With r2SCAN+U, we obtain for Ni2MnPtO8 [P2/m, #10] (600 K) a median group velocity of heat-carrying phonons along the direction of highest thermal conductivity of 2.7 km/s and a median lifetime of heat-carrying phonons along the direction of highest thermal conductivity of 4.6 ps.
With r2SCAN+U, we obtain for BaMn2O(PO4)2 [C2, #5] (300 K) a median group velocity of heat-carrying phonons along the direction of lowest thermal conductivity of 1.4 km/s and a median phonon lifetime (heat-carrying modes, minimum-κ direction) of 6.9 ps.
Calculations on Sr6Co5O15 [C2] (at 600 K) with r2SCAN+U yield a median group velocity of heat-carrying phonons along the direction of lowest thermal conductivity of 1.9 km/s and a median phonon lifetime (heat-carrying modes, minimum-κ direction) of 1.9 ps.
With r²SCAN, we obtain for anti-CdI2-type Ta2C (600 K) a median group velocity of heat-carrying phonons along the direction of lowest thermal conductivity of 1.4 km/s and a median phonon lifetime (heat-carrying modes, minimum-κ direction) of 50 ps.
With r2SCAN+rVV10, we obtain for alpha-BeI2 (300 K) a median group velocity of heat-carrying phonons along the direction of highest thermal conductivity of 1.8 km/s and a median lifetime of heat-carrying phonons along the direction of highest thermal conductivity of 5.7 ps.
Calculations on InAlSe2 [I4/mcm] (at 600 K) with r2SCAN+rVV10 yield a median group velocity of heat-carrying phonons along the direction of highest thermal conductivity of 2.3 km/s and a median lifetime of heat-carrying phonons along the direction of highest thermal conductivity of 1.5 ps.
Calculations on CuMoO3F2 [P21/m] (at 300 K) with r²SCAN yield a median group velocity of heat-carrying phonons along the direction of lowest thermal conductivity of 1.6 km/s and a median phonon lifetime (heat-carrying modes, minimum-κ direction) of 1.2 ps.
Calculations on BaVN2 [Cmce, #64] (300 K) with r²SCAN yield a median group velocity of heat-carrying phonons along the direction of lowest thermal conductivity of 1.9 km/s and a median phonon lifetime (heat-carrying modes, minimum-κ direction) of 9.9 ps.